formula & space group & case & method & remark & result \\
\hline
zinc-blende ZnS & F-43m & interstitial Ru & DD-RSH-CAM & a lower state may be missing; less sure for a partly filled d or f shell; this method missed its lab check & ε(1+/2+) − Ev 1.68 eV; Ec − ε(1+/2+) 2.41 eV; ε(0/1+) − Ev 2.60 eV; Ec − ε(0/1+) 1.49 eV \\
4H-silicon carbide & - & scandium-on-silicon substitution neighboring oxygen at an interstitial site, global-minimum configuration found for each charge state & r²SCAN & not checked against measurements & ε(1-/0) − Ev 0.82 eV; d(ET − EV)/dp, 0/-1 level 2 meV/GPa; shift per unit pressure of the (0/-1) trap depth measured from the conduction band edge, EC − ET 0 meV/GPa \\